DFT results

Formula	Symmetry	Case	Method	Remark	Result
ErNi4Cd	#216	-	HSE06	-	density of states within about 0.4 eV of the Fermi energy 0.393 states/eV per atom; near-E<sub>F</sub> spin polarization -16.45 %; highest spin moment of any atom 2.867 μB
Au<sub>3</sub>Cu(11-20) surface	R-3m	7.1 Å slab	LDA	doubtful: it includes the strain energy of another functional's geometry	specific surface energy 1.87 J m-2
La<sub>4</sub>Ga<sub>3</sub>Sn	Pmm2	Cd-on-Ga substitution (site 1 of 3), 1 of 12 replaced	PET-OMAD-S (machine-learned potential)	-	substitutional energy 0.74 eV
Sr<sub>2</sub>Ni<sub>4</sub>AlGe<sub>3</sub>	P-4m2	neutral vacancy on the Ge sublattice (4-fold site), 30-site supercell	r2SCAN	-	mean outward NN displacement Δr around the defect 0.134 Å; largest atomic shift in the host crystal 0.142 Å
Ti<sub>4</sub>MoBi	C2/m	-	MACE-MPA-0 (machine-learned potential)	-	enthalpy of formation -0.10 eV atom⁻¹
cubic boron arsenide	F-43m	Zn-on-B substitution, 1 of 16 replaced	r2SCAN	doubtful	substitutional energy 1.34 eV
MnCo5Ga2	I4/mmm	(100) surface, 4.0 Å film	HSE06	doubtful	electron work function 4.30 eV
Zr<sub>2</sub>Ti<sub>3</sub>NbN<sub>6</sub>	P3m1	-	r2SCAN	-	a 3.098 Å; lattice constant c 15.23 Å
La2PtCuGe4	C2	K substituting for La (next to 4 Cu, 10 Ge and 1 Pt), 1 in 8	PET-MAD-S 1.6 (machine-learned potential)	-	substitutional energy 2.24 eV
Mg2AgInTe4	I-42m	Pb substituting for In, 1 in 5	MACE-MPA-0 (machine-learned potential)	-	substitutional energy 0.67 eV
FeNi<sub>6</sub>	R-3	-	PBEsol	-	density of states within about 0.2 eV of the Fermi energy 1.173 states/eV per atom; near-E<sub>F</sub> spin polarization -70.91 %; highest spin moment of any atom 2.750 μB
CoPdNi<sub>4</sub>B<sub>2</sub>	Pm	-	HSE06	-	total magnetic moment per atom 0.34 μB per atom
alpha-cristobalite beryllium fluoride	P4<sub>1</sub>2<sub>1</sub>2	-	HSE06	-	a 4.843 Å; lattice constant c 6.687 Å
CsSiTe<sub>3</sub>	Cc	neutral vacancy on the Te sublattice (site 4 of 6), 40-atom cell, μ<sub>i</sub> = μ<sub>i</sub>(pure element)	HSE06	doubtful: it includes the strain energy of another functional's geometry	E<sub>f</sub> 1.35 eV
Zr<sub>5</sub>C<sub>2</sub>N<sub>3</sub>(110) surface	I4/mmm	4.6 Å slab	r²SCAN+rVV10	-	density of states within about 0.2 eV of the Fermi energy 0.438 states/eV per atom
Nb<sub>4</sub>Ru<sub>5</sub>Co	C2/m	-	r2SCAN	-	a 14.23 Å; cell parameter along the b axis 4.202 Å; lattice constant c 5.362 Å; ρ 10.33 g cm⁻³; mean NN distance 2.605 Å; lattice angle β of the conventional cell 110.2 degrees
sodium hexachlorozirconate	R-3	nanosheet, 4 monolayers	r²SCAN+D3(BJ)-ATM	-	energy of cleavage 0.16 J m-2
M-type lutetium tantalate	C2/c	-	HSE06	-	calculated width of the largest electronic gap close to E<sub>F</sub> 5.666 eV; calculated occupied-unoccupied gap 5.666 eV
Ag<sub>13</sub>In<sub>2</sub>	P-1	-	r2SCAN	-	density of states within about 0.4 eV of the Fermi energy 0.266 states/eV per atom
K2RuBr6	C2/m	(001) surface, 11.8 Å film	r2SCAN	-	highest spin moment of any atom 1.509 μB
La<sub>2</sub>PdNi<sub>3</sub>As<sub>4</sub>	P-4m2	neutral As-on-Ni antisite defect (4-fold site), 30-atom cell, μ<sub>i</sub> = μ<sub>i</sub>(pure element)	SevenNet-l3i5 (machine-learned potential)	-	E<sub>f</sub> 1.04 eV
rhombohedral BaBiO3	R-3	Mo substituting for Bi (site 2 of 2), 1 in 6	r²SCAN+rVV10	-	calculated width of the largest electronic gap close to E<sub>F</sub> 0.562 eV; calculated occupied-unoccupied gap 0.000 eV
CaTaNO2	#140	-	HSE06	-	atomic volume 12.1 Å^3/atom
chromium nitride	I4/mmm	-	PBEsol+DMFT	-	largest lasting magnetic moment of any d shell in the paramagnetic regime 2.747 μB; largest instantaneous d-shell moment m<sub>inst</sub> 2.976 μB
AuNbS3	P21/m	sheet, 1 layer	r²SCAN+rVV10	-	valence band maximum below the vacuum level 5.77 eV
MgSnGe<sub>2</sub>O<sub>7</sub>	C2	S-on-O substitution (site 3 of 4), x_S = 7.14%	HSE06	doubtful: the cell's symmetry or starting geometry may have kept it from a lower structure	calculated width of the largest electronic gap close to E<sub>F</sub> 3.618 eV; calculated occupied-unoccupied gap 3.618 eV
Ti<sub>2</sub>Pt<sub>3</sub>Ni<sub>3</sub>	Pmmm	-	r2SCAN	-	a 3.716 Å; cell parameter along the b axis 3.799 Å; lattice constant c 7.558 Å; ρ 13.34 g cm⁻³; mean NN distance 2.616 Å; mean bond length at the Ti site for 12-fold coordination 2.662 Å
TaNb<sub>3</sub>N<sub>4</sub>	Amm2	-	HSEsol	-	calculated occupied-unoccupied gap 0.000 eV
Zr2TaNb2Fe	C2/m	-	PBEsol	-	atomic volume 18.1 Å^3/atom
SrRhZnIn(11-20) surface	R3m	6.6 Å slab	HSE06	-	electron work function 3.38 eV
ThPo<sub>2</sub>Br<sub>2</sub>(001) surface	C2/m	6.7 Å slab	r2SCAN	-	electron affinity (EA) 4.10 eV
Zr<sub>2</sub>TiC<sub>3</sub>	I4/mmm	W-on-Ti substitution, 1 of 5 replaced	HSE06	-	density of states within about 0.4 eV of the Fermi energy 0.149 states/eV per atom